1. beta-Ga₂O₃, Rh_{Ga}, q = +1, S = 1/2, 6-fold coordinated Ga site with a mean O–Ga distance of 2.00 Å, approximate Cs symmetry: DD-PBE0 on HSE06 geometries total net spin on gallium atoms 0.00 electrons, total net spin on oxygen atoms 0.28 electrons, total net spin on rhodium atoms 0.71 electrons
2. wurtzite GaN [P63mc], Mg on Ga's site next to P on N's site, charge 0, spin 1/2, about C3v symmetry: PBEsol on HSE06 geometries total net spin on gallium atoms 0.06 electrons, total net spin on magnesium atoms 0.04 electrons, total net spin on nitrogen atoms 0.47 electrons, total net spin on phosphorus atoms 0.43 electrons
3. zinc-blende GaP, Te_{P}–V_{P}, q = +1, S = 1/2, approximately C1 symmetry: DD-PBE0 on HSE06 geometries (remark: this charge is never the stable one) total net spin on gallium atoms 0.65 electrons, total net spin on phosphorus atoms 0.34 electrons, total net spin on tellurium atoms 0.01 electrons